First-principles data

Within Eliashberg theory (on r²SCAN's linear response, with PBEsol's spin-orbit correction), Sc4Sb3S (Cmmm, #65) is found to have a μ₀H_c(0 K) of 0 mT. Within derived from Eliashberg theory (on r²SCAN's linear response, with PBEsol's spin-orbit correction), BiSc4S2 (Cmcm, #63) is found to have a μ₀H_c(0 K) of 0 mT. TaSiAs (P4/nmm, #129) was studied in derived from Eliashberg theory (on r²SCAN's linear response, with PBEsol's spin-orbit correction), where its μ₀H_c(0 K) equals 0 mT. Within derived from Eliashberg theory (on r²SCAN's linear response, with PBEsol's spin-orbit correction), Sn6Y2Li (Cmmm, #65) is found to have a μ₀H_c(0 K) of 0 mT. NbTaB (Cmcm, #63) was studied in derived from Eliashberg theory (on r²SCAN's linear response, with PBEsol's spin-orbit correction), where its μ₀H_c(0 K) equals 0 mT. ReNb8 (I4/mmm, #139) was studied in derived from Eliashberg theory (on r²SCAN's linear response, with PBEsol's spin-orbit correction), where its μ₀H_c(0 K) equals 200 mT. Sc2SbS (Pnma) was studied in derived from Eliashberg theory (on r²SCAN's linear response, with PBEsol's spin-orbit correction), where its μ₀H_c(0 K) equals 0 mT. Within Eliashberg theory (on r²SCAN's linear response, with PBEsol's spin-orbit correction), Sc2SbTe (P63/mmc, #194) is found to have a μ₀H_c(0 K) of 0 mT. Within derived from Eliashberg theory (on r²SCAN's linear response, with PBEsol's spin-orbit correction), 1T-IrTe2 is found to have a μ₀H_c(0 K) of 46 mT. BiRhCa (Pnma, #62) was studied in derived from Eliashberg theory (on r²SCAN's linear response, with PBEsol's spin-orbit correction), where its μ₀H_c(0 K) equals 2 mT. Bi4Ca10O3 (I4/mmm, #139) was studied in derived from Eliashberg theory (on r²SCAN's linear response, with PBEsol's spin-orbit correction), where its μ₀H_c(0 K) equals 0 mT. SnScTh (P63/mmc, #194) was studied in derived from Eliashberg theory (on r²SCAN's linear response, with PBEsol's spin-orbit correction), where its μ₀H_c(0 K) equals 12 mT.